First-principles data

Q: What does r²SCAN give for Bi$_{6}$In$_{2}$N (Fm$\bar{3}$m)?
A: The volume is 27 Å³ per atom.

Task: estimate the r2SCAN+SOC result for SrAg4Zn (P-6m2) (+2% biaxial strain in the (0001) plane).
Answer: energy relative to the unstrained cell 5.125 meV/atom and mean in-plane stress, positive in tension 1.833 GPa

Q: What does PBEsol give for SrCu$_{6}$F$_{8}$ (R$\bar{3}$)?
A: The formation energy is -1.5 eV per atom.

Task: estimate the MACE-MPA-0 (machine-learned potential) result for Sc$_{3}$VHf$_{3}$N$_{8}$ (R$\bar{3}$m).
Answer: bulk modulus 213 GPa

Q: What does LDA give for NbSn$_{4}$ (I$\bar{4}$2m) (remark: doubtful: it includes the strain energy of another functional's geometry)?
A: The formation energy is 0.0 eV per atom.

Task: estimate the optB86b-vdW result for Ti$_{2}$Co$_{4}$AlIr (P4/mmm).
Answer: density of states within about 0.2 eV of the Fermi level 0.756 states/eV per atom

Task: estimate the PBEsol result for Ba$_{6}$MgPbO$_{2}$ (Fm$\bar{3}$m) (+1% (001) biaxial strain).
Answer: volume 33 Å³ per atom

Q: What does HSE12 give for C6H3F3 (C2/c) (at 1.5 GPa)?
A: The electron effective mass is 2.49 electron masses.

In experiments on MgBi2O6 (P42/mnm), the band gap is 1.8 eV (approximate, n-type conducting).
Q: What does PBEsol give for MgBi$_{2}$O$_{6}$ (P4$_{2}$/mnm) (remark: doubtful: the k-points may have missed a band edge, or a crossing of bands)?
A: The computed smallest direct gap is 0.354 eV.

Task: estimate the PBEsol result for HfNb3Co8Ru4 (Pm-3m).
Answer: formation energy 0.1 eV per atom

Q: What does r²SCAN give for high-pressure clinoenstatite (magnesium metasilicate) (C2/c) (under biaxial strain of +2% in the (100) plane, other dimensions fixed)?
A: The mean distance to the nearest neighbour is 1.710 Å, the shortest distance from Mg to its first shell of neighbours is 2.020 Å and the longest distance from Mg to its first shell of neighbours is 2.424 Å.

Q: What does HLE17 give for K2Se5 (C2/m)?
A: The computed band gap is 1.1 eV.

Q: What does r2SCAN+D3(BJ) give for Hf3TiSe5Te3 (P3m1) (+2.4% uniaxial strain along [1-100])?
A: The mean transverse strain is -0.447 %.

Q: What does PET-OMat-S (machine-learned potential) give for Hf$_{3}$CN$_{2}$ (C2/m)?
A: The volume is 12 Å³ per atom.

Task: estimate the LDA result for YCdAsO (P4/nmm).
Answer: electron effective mass 0.13 electron masses

Q: What does r²SCAN give for FeCo$_{3}$Pt (P2$_{1}$/m) (-1.5% (001) biaxial strain)?
A: The density of states within about 0.2 eV of the Fermi level is 0.742 states/eV per atom, the spin polarisation near the Fermi level is -59.46 % and the largest spin moment on one atom is 2.941 μB.